## La-Ni-Ga compound La2Ni3Ga5 (No. 72)
r²SCAN results
energy of formation: -0.62 eV/atom